First-principles data

amorphous Ga-Zn oxide (Ga:Zn = 2:1), H atom (of a hydroxyl; nearest O at 0.987 and 1.74 Å; its O has Ga at 1.84 Å (which has 4 O), Zn at 1.89 Å (4 O)) at interstitial H (charge +1; as a hydroxyl; nearest metals Zn at 2.4 Å, Ga at 2.5 Å, Ga at 2.8 Å, Ga at 2.8 Å and Ga at 2.9 Å) | r2SCAN (remark: such values missed their lab check, which had only other elements; a learned potential made the glass; includes a lasting rearrangement of the glass) | quadrupolar coupling C_Q(²H): 0.223 MHz | asymmetry η$_{Q}$ of the quadrupole coupling tensor: 0.11